Comparing methods with experiment: TO phonon

### rock-salt MnO
| source | value | notes |
|---|---|---|
| HSE06 hybrid DFT | 247 cm⁻¹ | calculated |
| PBE0 | 247 cm⁻¹ | calculated |
| B3LYP | 220 cm⁻¹ | calculated |
| measured | 262 cm⁻¹ | infrared reflectivity oscillator fit |
| measured | 268 cm⁻¹ | 298 K, infrared absorption |
| measured | 270 cm⁻¹ | reflectance |

### rock-salt SrSe
| source | value | notes |
|---|---|---|
| r2SCAN meta-GGA | 135 cm⁻¹ | calculated |
| DFT (PBEsol) | 136 cm⁻¹ | calculated |
| HSE06 hybrid DFT | 132 cm⁻¹ | calculated |
| measured | 141 cm⁻¹ | - |

### zinc-blende InSb (F-43m)
| source | value | notes |
|---|---|---|
| r2SCAN meta-GGA | 174 cm⁻¹ | calculated |
| HSE06 hybrid DFT | 177 cm⁻¹ | calculated |
| PBE0 | 179 cm⁻¹ | calculated |
| measured | 22.9 meV, or 185 cm⁻¹ | zinc blende, single crystal, 300 K |
| measured | 22.3 meV, or 180 cm⁻¹ | zincblende |

### zinc-blende BP (F-43m)
| source | value | notes |
|---|---|---|
| HSE06 hybrid DFT | 843 cm⁻¹ | calculated |
| r2SCAN meta-GGA | 819 cm⁻¹ | calculated |
| DFT (PBEsol) | 812 cm⁻¹ | calculated |
| measured | 799 cm⁻¹ | zincblende |
| measured | 823 cm⁻¹ | sphalerite |
| measured | 101.7 meV, or 820.3 cm⁻¹ | zincblende, 300 K |
| measured | 800 cm⁻¹ | zincblende, Raman |